Calculated properties

Compound  Space group  Method  Calculated direct gap Eg^dir [eV]  Calculated electronic band gap Eg with SOC included [eV]
C11H12N4O  C2/c  HSE06 hybrid DFT  4.08  4.07